As1 Ca1 Mg1 N3 (Cc, #9), substitutional Al impurity at the Mg site
functional: the study of a defect in HSE06 (with r2SCAN's lattice and size correction)
Al's donor level below the conduction-band bottom, by HSE06: 0.70 eV
defect's acceptor level by HSE06, above the valence-band top: 3.49 eV
defect's deepest level by HSE06, from the nearer band edge: 0.70 eV

Ca1 Cd1 F6 Sr1 (P-3m1, #164), substitutional Al impurity at the Ca site
functional: a hydrogen-like model (on r2SCAN's band mass)
remark: a hydrogen-like estimate
Al's donor level below the conduction-band bottom, by HSE06: 0.18 eV
defect's deepest level by HSE06, from the nearer band edge: 0.18 eV